Within transition-state theory on rev-vdW-DF2//r2SCAN+rVV10, 2,2,6,6-tetramethyl-3,5-heptanedione (enol) adsorbed on methylated a-SiO2 (SiOCH model) with 2.8 Si-CH3 and 1.4 OH per nm² (1.45 nm² cell, gas at 10 Pa) (remark: not checked against measurements; one patch of a glass that a learned potential made; the slab may have a lower form) is found to have a log10 of the equilibrium fractional coverage by the intact molecule, ignoring reactions (250 °C) of -6.0.